First-principles data

* ordered Ba₀.₅Ca₀.₅Cu₂In (Pmm2): r²SCAN mean distance from Ba to its 13 nearest neighbours 3.424 Å